According to r2SCAN on r2SCAN+rVV10 geometries, a surface F atom (bonded to 2 Hf; 3.1 Å below the adsorbate-free surface's top heavy atom) beside intact adsorbed TaCl5 on fluorinated m-HfO<sub>2</sub>(-111) slab with 18.3 F atoms per nm² of surface (adsorbate coverage of 0.76 per nm²) (remark: the surface is metastable, as it has a lower form; partly dissociated, with a bond stretched by over 18%; a bond of the surface opens) has a ground-state QTAIM charge of F of -0.76 e and a Bader charge on F in the core-hole state, including the charge of the hole of -0.03 e.